DFT results

## amorphous 2:1:1 indium-gallium-zinc oxide, O atom (bonded to 2 In and 1 Ga; 2.11 Å from the defect) at interstitial H (charge -1; as a hydroxyl; nearest metals Zn at 2.4 Å, Ga at 2.9 Å, In at 2.9 Å, In at 2.9 Å and In at 3.0 Å)
DFT (r2SCAN) results
remark: not checked against measurements; a learned potential made the glass; it may ionize in a larger cell; metals trap two of the electrons, and in HSE06 such forms are almost never as stable as charge +1; without the cell's charged background, about 0.2 eV higher per unit of positive charge; with the core hole its sign may differ
O 1s binding energy shift in the initial-state approximation, relative to the O mean in the pristine film: -0.26 eV
O 1s binding energy shift without final-state effects, relative to the same atom in the absence of the defect: 0.03 eV

## Al_n cluster (n = 2) adsorbed on a 1T-phase PtSe₂ monolayer, lowest-energy structure found, unreacted with the surface
HSE06+D3(BJ)//r²SCAN+rVV10 results
remark: the same calculation in r2SCAN+rVV10 missed its lab check; rests on an intact structure that is metastable against reacting with the surface
energy per atom to break the cluster up completely into isolated adatoms on the surface: 0.19 eV
detachment energy of one atom to an isolated adatom: 0.38 eV
energy released per atom on forming the adsorbed cluster from free gas-phase atoms (positive if exothermic): 2.14 eV

## breaking of the Si-N bond by F⁻(aq) in silicon nitride modeled as the cluster Si(NH₂)₂F-NHSiH₃, 1 M etchant, 6 more waters treated explicitly, associative channel
ωB97M-V/C-PCM//B3LYP-D4 results
remark: this method missed its lab check
free energy of the seventh intermediate, an adduct, with respect to the isolated reactants at 25 °C: 45.9 kJ/mol
Gibbs energy of the eighth transition state relative to the separated reactants (H transfer, 25 °C): 47.8 kJ/mol
Gibbs energy of the eighth intermediate relative to the separated reactants (adduct, 25 °C): 47.4 kJ/mol
G_rel of the product complex (25 °C, reference: infinitely separated reactants): -14.1 kJ/mol

## bare RuAl(110), intact adsorbed Sn(NMe2)4, coverage 1.00 per nm²
r²SCAN on r²SCAN+rVV10 geometries results
remark: partly dissociated, with a bond stretched by over 18%; at best metastable, as a reacted form is lower
work function (WF) of the surface with the adsorbed species: 3.71 eV

## the reaction BBr* → B* + Br* on Mo(110)
r²SCAN+rVV10//rev-vdW-DF2 results
remark: not checked against measurements
ΔE of reaction with adsorbates at infinite separation: -1.01 eV

## vanadium aluminum carbide [P6₃/mmc, No. 194], hydrogen trapped by the aluminum vacancy
RPBE on rescaled r²SCAN geometries results
remark: not checked against measurements
log10 of the vacancy concentration per host atom required to trap 50% of the H at 100 °C: -14.1
log10 of the vacancy concentration per host atom required to trap 50% of the H at 400 °C: -8.0
log10 of the vacancy concentration per host atom required to trap 50% of the H at 800 °C: -5.1

## wurtzite GaN [P63mc], Fe on Ga's site next to a vacancy of N, charge +1, spin 5/2, about Cs symmetry, nucleus: Ga with 3 N at 1.92 Å, 3.23 Å from the atom with the most spin
PBEsol on HSE06 geometries results
⁶⁹Ga quadrupolar coupling constant CQ: 56.7 MHz
Voronoi spin population of the atom: 0.042 electrons

## wurtzite GaN co-doped with Zn (12.5% of cation sites) and Hf (12.5% of cation sites), fully relaxed, single Ga₃₆Zn₆Hf₆N₄₈ SQS, single domain
DFT (LDA) results
remark: the same calculation in r2SCAN+rVV10 missed its lab check
d33 piezoelectric coefficient: 8.1 pm/V
d31 piezoelectric coefficient: -3.4 pm/V
d15 piezoelectric coefficient: -3.6 pm/V
d33,f piezo coefficient of a clamped thin film (c-axis direction): 5.30 pm/V